BaHfO6Pb2 (F-43m, no. 216) was studied in r²SCAN+rVV10, where its calculated bandgap energy equals 3.02 eV.
O6ScTi2V (R3, no. 146) (ordering with R3 symmetry, 25% of pairs unlike) was studied in PET-OMat-S (machine-learned potential), where its energy per atom referenced to the R3-ordered phase with 100% unlike pairs equals -11.08 meV/atom.
Within r2SCAN, WPt5 (P4/mmm) (at 15 GPa) is found to have a (V − V0)/V0 of -4.660 %.
ordered Hg0.4Cd0.6Te (R3m, no. 160) was studied in HSE06, where its calculated bandgap energy equals 0.68 eV.
Within r2SCAN, Cu2GaLa (P63/mmc, no. 194) is found to have a calculated density of 7.150 g/cm3, a nearest-neighbor distance averaged over all atoms of 2.613 Å, a cell length a of 4.228 Å, a c lattice constant of 10.07 Å and an average distance from the Cu site to its 11 nearest neighbors of 2.904 Å.
Within PBEsol, MoO6Sr3 (P21/c, no. 14) ((100) in-plane biaxial strain of +2%) (remark: doubtful) is found to have a mh* (harmonic average over directions) of 4.056 m_e.
F6LiRb2Rh (Fm-3m, no. 225) was studied in PBEsol, where its strong optical absorption onset E_onset at 10 μm⁻¹ equals 5.095 eV, its R(589 nm) equals 7.705 %, its refractive index at 589 nm equals 1.766, its k (589 nm) equals 0.050, its refractive index at 193 nm equals 2.564 and its k (193 nm) equals 1.357.
CoCsH6Zn (P312, no. 149) was studied in LDA, where its lowest optical phonon frequency at Γ (imaginary shown as negative) equals 51.94 1/cm.